Formula; Symmetry; Theory; Mean atomic volume [Å³/atom]
Hg2Mn2SeTe3; P3m1; DFT (PBEsol); 31.1